First-principles data

crystal	symmetry	system	functional	remark	valence band maximum below the vacuum level [eV]	measured
rhombohedral Sb$_2$Se$_2$Te	R$\bar{3}$m	freestanding sheet, 1-layer slab	HSE03	-	5.68	-
In$_6$S$_2$Se$_3$Te	-	freestanding sheet	r²SCAN+D4	doubtful	6.23	-
ThCr2Si2-type As$_2$BaRu$_2$	-	(101)-oriented surface, 4.0 Å slab	DFT (PBE)	-	4.22	-
rhombohedral SSeW	R3m	freestanding sheet, 1-layer slab	WC	doubtful	5.25	-
Al2CO	P-6m2	(11-20) surface, 10.4 Å film	HSE06@PBE	-	5.88	-
rhombohedral B$_2$CSe	R3m	freestanding sheet, 3 monolayers	HSE06@PBE	doubtful	4.24	-
trigonal CdMg$_3$O$_6$Zn$_2$	P31m	(10$\bar{1}$0)-oriented surface, 14.9 Å slab	DFT (r2SCAN)	-	6.01	-
monoclinic HgMg$_3$O$_6$Zn$_2$	C2	(100)-oriented surface, 4.9 Å slab	r²SCAN+SOC	-	5.96	-
zinc-blende CTi	F$\bar{4}$3m	(110)-oriented surface, 11.7 Å slab	hybrid DFT (HSE06)	-	3.91	-
monoclinic ordered GaAs$_{0.75}$Sb$_{0.25}$	Cm	(010)-oriented surface, 4.1 Å slab	vdW-DF-cx	-	5.27	-
monoclinic SSb$_6$Se$_2$Te$_6$	Cm	freestanding sheet, 2 monolayers	PBE+D3(BJ)	doubtful	4.42	-
rock-salt FNa	-	(001)-oriented surface, 11.7 Å slab	DFT (PBEsol)	-	6.72	-
orthorhombic ordered Ga$_{0.2}$Al$_{0.8}$P	Imm2	(100)-oriented surface, 3.9 Å slab	HSE06@PBE	-	6.49	-
CuI	P3m1	sheet, 2 layers	PBE+D3	-	4.74	CuI (F-43m): ionisation energy = 6 eV (photoemission threshold)
rhombohedral GaInO$_4$Zn	R3m	(11$\bar{2}$0)-oriented surface, 6.6 Å slab	revPBE+D3	-	6.16	-
hexagonal TeZn	P6$_3$mc	(10$\bar{1}$0)-oriented surface, 3.7 Å slab	DFT (LDA)	-	5.68	TeZn (cubic): ionisation energy = 5.76 eV (298 K, photoelectric threshold)
orthorhombic ordered Ga$_{0.5}$Al$_{0.5}$N	Pmn2$_1$	(100)-oriented surface, 9.4 Å slab	HSE06@PBE	-	6.78	-
CsRbPtCl6	F-43m	(110) surface, 11.0 Å film	DFT (PBE)	-	6.76	-
GaS	-	$\mathrm{V_{S}}$ (q = 0) center in a sheet, simulation box of 36 atoms	DFT (PBE)	-	5.76	-
Zr3TiSe8	Pmm2	sheet, 1 layer	DFT (r2SCAN)	doubtful	6.10	-
tetragonal LaO$_4$V	I4$_1$/amd	(100)-oriented surface, 11.3 Å slab	DFT (PBEsol)	-	7.02	-
In2Ga2TeSe3	-	sheet	DFT (r2SCAN)	doubtful	5.77	-
Ga2SeS	C2/m	sheet, 1 layer	HSE06@PBE	-	6.43	-
lonsdaleite Ge	-	(0001)-oriented surface, 13.4 Å layer with hydrogen surface passivation	hybrid DFT (HSE06)	-	4.63	-
trigonal Ge$_3$Si$_2$Sn	P3m1	(11$\bar{2}$0)-oriented surface, 8.1 Å layer with hydrogen surface passivation	DFT (LDA)	-	4.41	-
orthorhombic ordered InBr$_{0.5}$I$_{0.5}$	Amm2	freestanding sheet, 1-layer slab	DFT (LDA)	doubtful	4.65	-
Al$_2$InP$_3$	-	(010) surface slab, ~12 Å thick ({110} of the parent cubic lattice)	RPBE	-	5.64	-
rock-salt PbSe	Fm$\bar{3}$m	(110)-oriented surface, 13.2 Å slab	hybrid DFT (HSE06)	-	5.09	-
chalcopyrite MgN$_2$Si	-	(110)-oriented surface, 9.8 Å slab	SCAN	-	5.54	-
zinc-blende CdS	F$\bar{4}$3m	(110)-oriented surface, 6.2 Å slab	DFT (LDA)	-	6.08	CdS (phase not stated): ionisation energy = 6.7 eV (single crystal, (110) face, 1x1 surface)
α-AlLiO$_2$	R$\bar{3}$m	(11$\bar{2}$0)-oriented surface, 8.5 Å slab	HSE06@PBE	-	7.22	-
monoclinic PtS$_2$Se$_2$Sn	Pm	freestanding sheet, 1-layer slab	PBE+D3(BJ)	doubtful	5.85	-